1. clean Ru(0001), reaction [C9H15N2]* + Ru(EtCp)2 → EtCp* + [C9H15N2]Ru(EtCp)* (Ru(EtCp)2 = bis(ethylcyclopentadienyl)ruthenium) at a full inhibitor layer of 1,3-diisopropylimidazol-2-ylidene (bound by IiPr → C9H15N2* + ½ H2; 1.9 per nm²), in-plane cell area 1.57 nm², pressure of the gas 10 Pa: transition-state theory on r²SCAN+rVV10 (remark: not checked against measurements; from a constrained structure, not a true saddle; the final products' energy is unknown; with estimated vibrations) log10 of net reaction events per site per second at 150 °C, disregarding competing reactions -68.2, log10 of net reaction events per site per second at 250 °C, disregarding competing reactions -55.5, log10 of net reaction events per site per second at 350 °C, disregarding competing reactions -46.8
2. pristine TiN(100), (ethylcyclopentadienyl)(pyrrolyl)ruthenium adsorbed on a full inhibitor layer of acetic acid (bound by AcOH → C2H3O2* + ½ H2; 5.6 per nm²), less one molecule per cell,, in-plane cell area 1.78 nm², pressure of the gas 10 Pa: transition-state theory on optB88-vdW//r²SCAN+rVV10 (remark: not checked against measurements; its electronic state is in doubt; with estimated vibrations) log10(equilibrium coverage) of the molecularly adsorbed species at 250 °C, as a fraction of sites and with reactions neglected -0.1
3. non-crystalline HfO2 with 6.7 surface OH groups per square nanometer, reaction [C6H6N]* + GaCl3 → Cl* + [C6H6N]GaCl2 at a full inhibitor layer of aniline (bound by aniline + OH* → C6H6N* + H2O; 4.2 per nm²), less one molecule per cell,, in-plane cell area 1.19 nm², pressure of the gas 10 Pa: transition-state theory on optB88-vdW//r²SCAN+rVV10 (remark: not checked against measurements; from a constrained structure, not a true saddle; in the adsorbed product the ligand only bridges to the surface; one patch of a glass that a learned potential made; with estimated vibrations) log10 of net reaction events per site per second at 150 °C, disregarding competing reactions 3.4, log10 of net reaction events per site per second at 250 °C, disregarding competing reactions 4.0, log10 of net reaction events per site per second at 350 °C, disregarding competing reactions 3.9
4. non-crystalline SiO2 with 4.1 surface OH groups per square nanometer, reaction [C4H12NSi]* + RuCpEt(CO)2 → [C4H12NSi]Ru(C5H5)Et(CO)* + CO (RuCpEt(CO)2 = dicarbonyl(cyclopentadienyl)(ethyl)ruthenium) at a full inhibitor layer of bis(dimethylamino)dimethylsilane (bound by SiMe2(NMe2)2 + H* → SiC4H12N* + C2H7N; 2.1 per nm²), in-plane cell area 1.45 nm², pressure of the gas 10 Pa: transition-state theory on r²SCAN+rVV10 (remark: not checked against measurements; from a constrained structure, not a true saddle; one patch of a glass that a learned potential made; the slab has a lower form; with estimated vibrations) log10 A (s⁻¹), reaction from the adsorbed state, 250 °C 12.8, decadic logarithm of the rate coefficient in s⁻¹ for reaction out of the adsorbed state at 250 °C -11.4
5. clean Cu(111), reaction Ru(dmpd)2 → C14H21Ru* + H* (by C-H scission; Ru(dmpd)2 = bis(2,4-dimethylpentadienyl)ruthenium) at a full inhibitor layer of aniline (bound by aniline → C6H6N* + ½ H2; 5.4 per nm²), A = 1.48 nm² per cell: optB88-vdW//r²SCAN+rVV10 (remark: not checked against measurements; a surface atom is drawn up, over an unknown barrier; from a constrained structure, not a true saddle) E_TS relative to the separated reactants 2.78 eV, reaction barrier from the adsorbed state 3.45 eV, inhibitor-induced shift in transition-state energy (inhibited minus uninhibited surface, each at its best site) 2.41 eV
6. clean W(110), MoCl5 adsorbed on a full inhibitor layer of phenol (bound by phenol → C6H5O* + ½ H2; 2.7 per nm²), less one molecule per cell,, A = 1.48 nm² per cell: rev-vdW-DF2//r²SCAN+rVV10 (remark: not checked against measurements) adsorption energy for molecular (undissociated) adsorption, negative if favourable -4.12 eV